DFT results

(Zn, Hf)-codoped AlN in the rocksalt structure (8.33% and 8.33% of cation sites, respectively), σ = 0, single SQS configuration, Al40Zn4Hf4N48 by r2SCAN+rVV10 => mean Bader charge of Al 2.54 e, mean Bader charge of Hf 2.41 e, mean Bader charge of Zn 1.20 e, mean Bader charge of N -2.42 e
Mg/Zr co-substituted wurtzite AlN with cation-site fractions of 16.7% Mg and 16.7% Zr, (0001) film, in-plane biaxial strain -1%, a single quasi-random Al32Mg8Zr8N48 configuration by r2SCAN+rVV10 => mean Bader charge of Al 2.49 e, mean Bader charge of Mg 1.69 e, mean Bader charge of Zr 2.28 e, mean Bader charge of N -2.32 e